Computed values

rhombohedral Fe2InO4 (R-3m) (NM calculation) was studied in DFT (PBE), where its theoretical band gap equals 0.00 eV.
Mn2P2S3Se3 (R3) (-0.5% biaxial strain in the (0001) plane) was studied in HSE06 hybrid DFT, where its theoretical band gap equals 2.56 eV.
tetragonal BaAl4 (I4/mmm) (at 4 GPa) was studied in PET-OMat-S (machine-learned potential) (remark: without LO-TO splitting), where its highest zone-center phonon frequency equals 345 cm-1.
rhombohedral NaYAsBr (R3m) (+1% biaxial strain parallel to (0001)) was studied in PET-OMAD-S (machine-learned potential), where its lowest optical phonon at the zone centre (negative if imaginary) equals 73.36 cm⁻¹.